Computed values

With DFT-r2SCAN, we obtain for trigonal Ca₂F₆Mg [P3̄1m] a lattice constant a of 5.624 Å, a lattice constant c of 4.405 Å, a density of 3.007 g/cm³, a mean distance to the nearest neighbour of 2.083 Å, a shortest distance from F to its first shell of neighbours of 2.033 Å and a longest distance from F to its first shell of neighbours of 2.255 Å.
With DFT-PBEsol, we obtain for cubic InPtTiZn [F4̄3m] (constrained to the TiNiZnIn lattice) a mean Fermi velocity of 3.538 10⁵ m/s, a Drude plasma energy (mean over directions) of 4.247 eV and a resistivity times mean free path, ρλ (mean over directions) of 12.76 10⁻¹⁶ Ω m².
Calculations on InAl2P2As [I-4m2] (-1.5% biaxial strain in the (110) plane) with GW (G0W0 from r2SCAN) yield a calculated band gap of 2.07 eV.
Calculations on monoclinic Br₃Rh [C2/m] (P = 1 GPa) with r2SCAN+D3(BJ) (remark: without LO-TO splitting) yield a top optical phonon of 260 cm⁻¹.
Calculations on GaAl4N5 [I-4] with DFT-r2SCAN yield a mean electronic relative permittivity of 4.466, a long-wavelength refractive index (mean over directions) of 2.113 and a birefringence (extraordinary less ordinary index) of -0.001.
With DFT-r2SCAN, we obtain for rhombohedral C₂HfTa [R3m] a resistivity from phonons at 300 K (in the basal plane) of 43.11 μΩ cm, a resistivity from phonons at 300 K (along c) of 109.3 μΩ cm, an electron-phonon coupling constant λ of 0.865 and an electrons' mean free path at 300 K of 2.444 nm.
Calculations on TiRuCoGa [F-43m] with BEEF-vdW yield a lowest optical phonon at the zone centre (negative if imaginary) of 218.8 cm⁻¹.
Calculations on tetragonal CuNi₂Ta [I4/mmm] with DFT-PBEsol yield a volume of 12.2 Å³ per atom.
Calculations on orthorhombic Si₄TaTi₂W [Pmm2] with DFT-r2SCAN yield a lattice constant a of 3.022 Å, a lattice constant b of 8.057 Å, a lattice constant c of 4.943 Å, a density of 7.905 g/cm³ and a mean distance to the nearest neighbour of 2.612 Å.
Calculations on orthorhombic BiO₇Y₃ [Cmcm] with SevenNet-0 (machine-learned potential) yield a bulk modulus of 142 GPa.
With DFT-r2SCAN, we obtain for tetragonal B₂IrNiSr [I4̄m2] an energy of formation of -0.48 eV per atom.
Experiment gives unstrained Si2Y (phase not stated) a band gap of 0 eV (metallic, no gap). Calculations on tetragonal Si₂Y (+1.5% uniaxial deformation along [100]) with MVS yield a calculated band gap of 0.00 eV.
Calculations on trigonal ordered Ti₀.₂₅Zr₀.₇₅S₀.₂₅Se₁.₇₅ [P3m1] (biaxially strained by +1% in the (0001) plane) with rVV10 yield a volume of 25.1 Å³ per atom.
Calculations on hexagonal-diamond Ge (-1.5% uniaxial deformation along [11̄00]) with Tersoff (force field) yield an energy relative to the unstrained cell of 2.300 meV/atom and a uniaxial stress, positive in tension of -2.168 GPa.
Calculations on tetragonal Fe₄Nb₅Pd₂Ti [I4/mmm] with GAM yield a density of states within about 0.4 eV of the Fermi level of 0.968 states/eV per atom.
Calculations on Ga2Al5InN8 [Pm] with BEEF-vdW yield a mean electron mass of 0.25 electron masses.